{"compound": "Si(001)-(2×1), bare except at the reaction site", "system": "reaction AsH* → As* + H* (decomposition of an adsorbed fragment; the group's H moves to a surface Si atom that is two bonds from its site) bridging the two atoms of one dimer (Si and Si), in-plane supercell area 2.36 nm²", "method": "rev-vdW-DF2//r2SCAN+rVV10", "remark": "r2SCAN+rVV10 missed its lab check on barriers; a spin crossing wasn't calculated; the path was followed in a higher electronic state", "activation energy E_a [eV]": 0.59}
{"compound": "low-cristobalite SiO₂(101) carrying 4.9 single (Q³) SiOH groups per 100 Å²", "system": "reaction O-Si(SiCl3)(OH)2* + H2O → O-Si(OH)3* + SiHCl3 (co-reactant's ligand exchange; following O-H* + Si2Cl6 → O-Si(SiCl3)Cl2* + HCl and then O-Si(SiCl3)Cl2* + H2O → O-Si(SiCl3)Cl(OH)* + HCl and then O-Si(SiCl3)Cl(OH)* + H2O → O-Si(SiCl3)(OH)2* + HCl; the grafted Si is bonded to one O of the surface; SiCl3 = trichlorosilyl), A_cell = 1.63 nm²", "method": "HSE06-D3(BJ)//r2SCAN+rVV10 with a ωB97M-V cluster correction", "remark": "r2SCAN+rVV10 missed its lab check on barriers; a higher saddle may lie on the way", "energy barrier relative to the adsorbed reactants [eV]": 1.10, "energy of the activated complex with the isolated reactants taken as zero [eV]": 0.34, "E(TS) − E(adsorbed products) [eV]": 1.97}
{"compound": "β-Si₃N₄(0001) terminated with 6.0 NH₂/nm² and 6.0 NH/nm²", "system": "etch step (*N)2(*NH)Si(NH2) + HI(g) → (*N)2(*NH)SiI + NH3(g) (HI replacing NH2), 1.50 nm² slab cell", "method": "rev-vdW-DF2//r2SCAN+rVV10", "remark": "r2SCAN+rVV10 missed its lab check on barriers; a higher saddle may lie on the way; the saddle covers only a later part of the step; the saddle may be that of another motion", "activation barrier relative to the adsorbed state [eV]": 1.79}
{"compound": "hydroxylated α-Al2O3(0001), with 15.3 bridging OH per nm²", "system": "reaction O-H* + Y(MeCp)3 → O-Y(MeCp)2* + MeCpH (first ligand exchange), 1.37 nm² cell", "method": "rev-vdW-DF2//r2SCAN+rVV10", "remark": "r2SCAN+rVV10 missed its lab check on barriers", "energy barrier relative to the adsorbed reactants [eV]": 1.22, "energy of the activated complex with the isolated reactants taken as zero [eV]": 0.34, "E(TS) − E(adsorbed products) [eV]": 0.82, "overall energy barrier including desorption (largest rise from any state to a subsequent one) [eV]": 1.22}
{"compound": "organosilicate glass (SiCOH) with one methyl group to three Si (modelled as Si30C10O55H30)", "system": "reaction Si-O + CH3OH → Si-OCH3 + H-O of one molecule with one Si-O bond, at the bond with the lowest transition state found", "method": "rev-vdW-DF2 on r2SCAN+rVV10 geometries", "remark": "barely checked against measurements; the glass is a bond-switching model; probably about 0.2 eV too low, to judge by coupled cluster on molecules", "activation energy E_a from the lowest-energy pre-reaction state at the bond [eV]": 0.86}
{"compound": "bare TiN(100) facet", "system": "reaction AlEt3 → AlEt2* + Et* (dissociative adsorption), in-plane supercell area 1.16 nm²", "method": "r2SCAN+rVV10", "remark": "this method missed its lab check on barriers", "activation barrier relative to the adsorbed state [eV]": 1.32, "ΔE‡ measured from the infinitely separated reactants [eV]": -0.98, "reverse barrier [eV]": 0.03}
{"compound": "bare MgO(100)", "system": "ligand transfer O* + MoF6 → O-MoF5* + F*, which hands F to a top Mg atom (originally bonded to 5 O), 1.41 nm² cell", "method": "rev-vdW-DF2//r2SCAN+rVV10", "remark": "not checked against measurements; a higher saddle may lie on the way; a lower path may exist; the path was followed in a higher electronic state", "activation barrier relative to the adsorbed state [eV]": 1.39, "relative energy of the transition state, with the separated reactants as zero [eV]": -0.48}
{"compound": "hydroxylated anatase TiO₂(001) surface with a terminal OH density of 4.7 nm⁻²", "system": "reaction O-H* + SiH2(NEt2)2 → O-SiH2(NEt2)* + HNEt2 (first ligand exchange), in-plane supercell area 1.28 nm²", "method": "RPBE//r2SCAN+rVV10", "remark": "r2SCAN+rVV10 missed its lab check on barriers; a barrierless path may exist; a higher saddle may lie on the way; the saddle covers only a later part of the step", "E_a from the start of the path [eV]": 0.14, "ΔE‡ measured from the infinitely separated reactants [eV]": 0.18, "overall energy barrier including desorption (largest rise from any state to a later one) [eV]": 0.18}
{"compound": "Ge(110) with a monolayer of H (one on each outermost Ge atom)", "system": "etch step (*Ge)(*GeH)2GeF + H2O(g) → (*GeH)2GeF(OH) + *GeH (H2O breaking the Ge-Ge back bond), A_cell = 1.36 nm²", "method": "HSE06-D3(BJ)//r2SCAN+rVV10 with a ωB97M-V cluster correction", "remark": "r2SCAN+rVV10 missed its lab check on barriers", "activation barrier relative to the adsorbed reactants [eV]": 1.59, "transition-state energy minus the sum of the isolated reactant energies [eV]": 1.32, "reverse barrier [eV]": 1.01}
{"compound": "amorphous La2Si2O7", "system": "reaction Si-O + CH3OH → Si-OCH3 + H-O of one molecule with one Si-O bond, at the bond with the lowest transition state found", "method": "r2SCAN on r2SCAN+rVV10 geometries", "remark": "barely checked against measurements; a learned potential made the glass; probably about 0.2 eV too low, to judge by coupled cluster on molecules; the search is unsure in glasses with a metal; the molecule may have easier ways to react; includes the molecule's move from another atom, where it may react more easily", "activation energy E_a from the lowest-energy pre-reaction state at the bond [eV]": 1.03}
{"compound": "clean Si(001)-2×1, with its top two layers of Ge", "system": "reaction SiH3CH3(g) → SiH2CH3* + H* (dissociative adsorption) at the two atoms of one dimer (bare Ge and bare Ge), 2.36 nm² cell", "method": "RPBE//r2SCAN+rVV10", "remark": "r2SCAN+rVV10 missed its lab check on barriers; a lower path may exist", "activation barrier relative to the adsorbed state [eV]": 0.79, "ΔE‡ measured from the infinitely separated reactants [eV]": 0.88, "reverse barrier [eV]": 1.60, "E_a,overall (largest energy increase from any state to a later one) [eV]": 0.88}
{"compound": "non-crystalline InGaZnO₄ with 6.9 surface OH per nm²", "system": "reaction O-SiH2Cl* + H2O → O-SiH2(OH)* + HCl (co-reactant's ligand exchange; following O-H* + SiH2Cl2 → O-SiH2Cl* + HCl; the grafted Si is bonded to one O of the surface), in-plane supercell area 1.16 nm²", "method": "RPBE//r2SCAN+rVV10", "remark": "r2SCAN+rVV10 missed its lab check on barriers; one patch of a glass that a learned potential made; other bonds change too; the saddle covers only part of the step", "highest minimum-to-saddle barrier [eV]": 1.28, "ΔE‡ measured from the infinitely separated reactants [eV]": 1.04, "reverse barrier from an intermediate [eV]": 0.55}
{"compound": "clean Si0.75Ge0.25(001)-2×1, strained to the lattice of Si (−1.0%)", "system": "reaction N (adatom) + Si (top layer) → N (top layer) + Si (adatom) (an adatom's exchange into the top layer), 2.36 nm² cell", "method": "HSE06-D3(BJ)//r2SCAN+rVV10", "remark": "not checked against measurements; may be too high, as neighbouring dimers tilt alike at a saddle; one random arrangement of the alloy", "activation energy E_a [eV]": 0.91, "reverse barrier from an intermediate [eV]": 0.31}
{"compound": "bare bixbyite In2O3(111)", "system": "ligand transfer O* + COF2 → O-COF* + F*, which hands F to a top In atom (originally bonded to 5 O), 1.78 nm² cell", "method": "r2SCAN+rVV10", "remark": "not checked against measurements; a barrierless path may exist; a higher saddle may lie on the way; the saddle covers only a later part of the step", "activation barrier relative to the adsorbed state [eV]": 0.05, "relative energy of the transition state, with the separated reactants as zero [eV]": -1.47}
{"compound": "clean GaAs(001) with the c(4×4)β reconstruction", "system": "reaction CCl4(g) → CCl3* + Cl* (dissociative adsorption) at the two atoms of one dimer (bare As and bare As), central dimer of the block, 1.28 nm² surface cell", "method": "HSE06-D3(BJ)//r2SCAN+rVV10", "remark": "r2SCAN+rVV10 missed its lab check on barriers; its electronic state is in doubt; the path was followed in a higher electronic state; the saddle may be that of another motion", "activation barrier relative to the adsorbed state [eV]": 1.48, "ΔE‡ measured from the infinitely separated reactants [eV]": 0.93, "reverse barrier [eV]": 1.18, "E_a,overall (largest energy increase from any state to a later one) [eV]": 1.48}
{"compound": "clean (112̄0) face of InN", "system": "reaction Al(CH3)3(g) → Al(CH3)2* + CH3* (dissociative adsorption; Al(CH3)2 goes to the N atom and CH3 to the In atom) at two bonded surface atoms (bare In and bare N), in-plane supercell area 1.40 nm²", "method": "r2SCAN+rVV10", "remark": "this method missed its lab check on barriers; the saddle covers only part of the step; the saddle may be that of another motion", "activation barrier relative to the adsorbed state [eV]": 0.40, "ΔE‡ measured from the infinitely separated reactants [eV]": -2.41, "reverse barrier [eV]": 0.15}